formula	symmetry	case	method	remark	result
α-Al₂O₃	R3̄c, No. 167	Si-Cl pair (SiAl–ClO), charge +1, spin 1/2, about C1 symmetry, nucleus: O with 1 Si at 1.73 Å and 3 Al at 1.87 to 2.18 Å, 1.73 Å from the atom with the most spin	r2SCAN on HSE06 geometries	this charge is never the stable one; in a test radical the isotropic part was over 25% off the all-electron value	isotropic ¹⁷O hyperfine coupling a -71.7 MHz; axial ¹⁷O hyperfine coupling b (A∥ = a + 2b) -7.14 MHz
rutile GeO₂	P4₂/mnm, No. 136	Ga-Ga pair (GaGe–GaGe), charge 0, spin 1, about Cs symmetry, nucleus: O with 2 Ge at 1.86 to 1.87 Å and 1 Ga at 1.94 Å, 2.71 Å from the atom with the most spin, mean of 2 alike	r2SCAN on HSE06 geometries	in a test radical the isotropic part was over 25% off the all-electron value	isotropic ¹⁷O hyperfine coupling a -1.82 MHz; axial ¹⁷O hyperfine coupling b (A∥ = a + 2b) -2.88 MHz
HfSiO4	I41/amd	Sn on Hf's site, charge +1, spin 1/2, about C1 symmetry, nucleus: O with 1 Si at 1.66 Å and 1 Hf at 2.12 Å, with the most spin	HSE06	-	isotropic ¹⁷O hyperfine coupling a -57.2 MHz; axial ¹⁷O hyperfine coupling b (A∥ = a + 2b) -94.1 MHz; quadrupole coupling eQVzz/h of ¹⁷O -9.97 MHz; field-gradient asymmetry η 0.77; net spin on the atom (in its Voronoi cell) 0.589 electrons; net s spin on the atom (in its PAW sphere) 0.011 electrons
monoclinic HfO₂	P2₁/c, No. 14	Y-Al pair (YHf–AlHf), charge -1, spin 1/2, about C1 symmetry, nucleus: O with 3 Hf at 2.04 to 2.13 Å, 4.9 Å from the atom with the most spin	HSE06	this charge is never the stable one	isotropic ¹⁷O hyperfine coupling a -3.03 MHz; axial ¹⁷O hyperfine coupling b (A∥ = a + 2b) -2.45 MHz; net spin on the atom (in its Voronoi cell) 0.013 electrons; net p spin on the atom (in its PAW sphere) 0.011 electrons
rutile O₂Ti	-	Os incorporated on the Ti sublattice (OsTi), charge +2, spin 1, about C2h symmetry, nucleus: O with 1 Os at 1.87 Å and 2 Ti at 2.09 to 2.10 Å, 1.87 Å from the atom with the most spin, mean of 2 alike	r2SCAN on HSE06 geometries	in a test radical the isotropic part was over 25% off the all-electron value	isotropic ¹⁷O hyperfine coupling a -4.72 MHz; axial ¹⁷O hyperfine coupling b (A∥ = a + 2b) -7.64 MHz
MgO	Fm3̄m, No. 225	Fe incorporated on the Mg sublattice (FeMg), charge +2, spin 2, about D4h symmetry, nucleus: O with 1 Fe at 2.09 Å and 5 Mg at 2.11 to 2.16 Å, 2.09 Å from the atom with the most spin, mean of 2 alike	r2SCAN on HSE06 geometries	in a test radical the isotropic part was over 25% off the all-electron value	isotropic ¹⁷O hyperfine coupling a -16.5 MHz; axial ¹⁷O hyperfine coupling b (A∥ = a + 2b) -4.62 MHz
β-Ga₂O₃	-	Mg-Hf pair (MgGa–HfGa), charge +1, spin 1/2, on the Ga site with 6 O at a mean 2.00 Å and the Ga site with 6 O at a mean 2.00 Å, about C1 symmetry, nucleus: O with 3 Ga at 1.84 to 1.96 Å, 3.03 Å from the atom with the most spin	PBEsol on HSE06 geometries	-	isotropic ¹⁷O hyperfine coupling a -4.59 MHz; axial ¹⁷O hyperfine coupling b (A∥ = a + 2b) -9.01 MHz; quadrupole coupling eQVzz/h of ¹⁷O 4.00 MHz; net spin on the atom (in its Voronoi cell) 0.057 electrons
monoclinic O₂Zr	P2₁/c, No. 14	Co incorporated on the Zr sublattice (CoZr), charge 0, spin 5/2, about C1 symmetry, nucleus: O with 1 Co at 2.07 Å and 3 Zr at 2.16 to 2.28 Å, 2.07 Å from the atom with the most spin	PBEsol on HSE06 geometries	-	isotropic ¹⁷O hyperfine coupling a -8.79 MHz; axial ¹⁷O hyperfine coupling b (A∥ = a + 2b) -3.64 MHz; quadrupole coupling eQVzz/h of ¹⁷O -1.84 MHz; net spin on the atom (in its Voronoi cell) 0.156 electrons